{"compound": "alpha-cristobalite SiO2 (101) surface carrying 4.9 × 10¹⁴ single silanols/cm²", "system": "band of the rock of CH3 bonded to Hf (the higher in wavenumber of 2 such; one mode per cell) at the reacting site after the step O-H* + Hf(MeCp)2Me(OMe) → O-Hf(MeCp)2Me* + MeOH, cell area 1.6 nm²", "method": "r²SCAN+rVV10", "remark": "not checked against measurements; the product may have lower forms", "IR intensity per cell from the dynamic dipole normal to the surface [km/mol]": 0.5}
{"compound": "a-InGaZnO4 (6.9 OH/nm²)", "system": "band of the Si-H stretch of SiH3 bonded to O (the highest in wavenumber of 3 such; one mode per cell) at the reacting site before the step O-H* + O-SiH3* → (O)2SiH2* + H2 (earlier: SiH3(NiPr2) binds at O-H and loses NiPr2 as HNiPr2), cell area 1.2 nm²", "method": "rev-vdW-DF2", "remark": "not checked against measurements; one small patch, and a learned potential made the glass", "IR intensity per cell from the dynamic dipole normal to the surface [km/mol]": 35}
{"compound": "bare Ru(0001)", "system": "band of the Si-C stretch of CH3 bonded to Si (mixed with the rock of CH3 bonded to Si; the higher in wavenumber of 2 such; one mode per cell) at the reacting site after the step SiMe3* → SiMe2* + Me* (earlier: SiMe3(NMe2) dissociates at its bond to NMe2), 1.0 nm² cell", "method": "r²SCAN+rVV10", "remark": "not checked against measurements; the product may have lower forms", "IR intensity per cell from the dynamic dipole normal to the surface [km/mol]": 1.9}
{"compound": "Ge(100)-2×1 saturated with one SH and one H per dimer (SH groups aligned on one side of the row)", "system": "band of the Mo-S stretch of S bonded to Ge and Mo (one mode per cell) at the reacting site after the step S-H* + MoO2Cl2 → S-MoO2Cl* + HCl, cell area 1.3 nm²", "method": "DFT-PBEsol", "remark": "not checked against measurements; the product may have lower forms", "IR intensity per cell from the dynamic dipole normal to the surface [km/mol]": 0.2}